KCaI3 (Cmcm): calculated and measured properties

Density
- calculated, r2SCAN+rVV10: 3.88 g/cm³
- calculated, HSE06: 3.688 g/cm³
- calculated, vdW-DF-cx: 3.9 g/cm³
- calculated, PBE: 3.64 g/cm³
- calculated, r2SCAN: 3.75 g/cm³
- experiment: 3.81 g/cm³